First-principles data

| Formula | Space group | System | Theory | Result |
|---|---|---|---|---|
| NSO3F3 | P1 | - | r2SCAN+D4 | formation energy -0.94 eV/atom |
| Hf7O8N4 | P1 | gap: HSE06, wavelength: 589, thickness: 500 | an independent-particle absorption spectrum (r2SCAN+rVV10, shifted to HSE06's gap) | calculated height of the onset of absorption above the band gap 0.12 eV; spread of the onset of absorption between polarisations 0.07 eV; absorption coefficient at 589 nm 0.00 per μm; limiting solar efficiency of a film 500 nm thick 0.0 %; refractive index at 589 nm 2.36; birefringence at 589 nm 0.035 |